Task: estimate the PET-OMAD-S (machine-learned potential) result for Ca4RhAg3 (space group No. 166).
Answer: cell volume per atom 22.7 Å^3/atom

Task: estimate the LDA result for a (11-20) slab of PbMn2O6 (space group No. 162) (film 9.8 angstroms in thickness) (remark: not the ground state).
Answer: N(E) within ~0.2 eV of EF 0.409 states/eV per atom, spin polarization near the Fermi level 18.52 % and largest local magnetic moment (spin contribution) 2.320 μB

Task: estimate the r2SCAN+D3(BJ) result for an atomically thin sheet of HfSn3S5Se3 (space group No. 6) (2-layer slab).
Answer: electron effective mass 0.34 m0

Q: What does PBEsol give for the neutral V_{Se} defect (site 2 of 5) in a sheet of NbMo4SSe9 (supercell size: 30 atoms, reference: pure elements)?
A: The formation enthalpy is 2.68 eV.

Q: What does r2SCAN give for CsNaMgCdSb2 (space group No. 8)?
A: The cell volume per atom is 32.6 Å^3/atom.

Task: estimate the rVV10 result for Lu substituting for Bi in rhombohedral Bi2Se3 (space group R-3m) (1 in 14).
Answer: ΔE_sub -3.32 eV

Q: What does WC give for a neutral O vacancy (3-fold site) in Al3PO7 (space group R3m) (33-atom cell, from the pure elements) (remark: doubtful: it includes the strain energy of another functional's geometry)?
A: The formation enthalpy is 6.88 eV.

Q: What does PBEsol give for Cs6AgAuO2 (space group No. 187)?
A: The direction-averaged optical dielectric constant is 5.189 and the static refractive index n(0) averaged over directions is 2.278.

Q: What does PBEsol give for K2HfH2F4 (space group No. 38)?
A: The G_VRH is 29.89 GPa, the VRH Young's modulus is 75.89 GPa, the highest Γ-point phonon frequency of the simulation cell is 1252 1/cm, the νH is 0.269, the longitudinal sound velocity vl (polycrystalline) is 4.444 km/s and the transverse wave speed cT in a polycrystalline solid is 2.496 km/s.

Task: estimate the HSE06 result for the S_{N} defect (site 2 of 2) in Ti4AlN3 MAX phase (16.7% S-doped) (remark: doubtful).
Answer: total spin magnetic moment of the cell 0.440 μB and largest local magnetic moment (spin contribution) 0.265 μB

Q: What does r2SCAN give for the Ga_{Sn} defect (site 1 of 3) in ordered Sn0.1875Ge0.8125 (space group No. 8) (1 in every 6 substituted)?
A: The ΔE_sub is -0.22 eV.

Task: estimate the PET-OMAD-S (machine-learned potential) result for In3GaSc2P6 (space group No. 21).
Answer: formation energy -0.44 eV per atom

Task: estimate the PBEsol result for a (010) slab of Pb3CdSnTe5 (space group No. 8) (film 9.0 angstroms in thickness).
Answer: electron affinity (EA) 3.97 eV

Task: estimate the HSE06 result for a (010) slab of La4RuIr (space group No. 65) (film 14.2 angstroms in thickness).
Answer: work function 2.68 eV

Task: estimate the HSE06 result for CuZn2GaSe4 (space group No. 160).
Answer: N(E) within ~0.4 eV of EF 0.151 states/eV per atom

Q: What does GW (G0W0@PBE) give for Al4Ga2PN5 (space group No. 5)?
A: The computed band gap is 1.15 eV.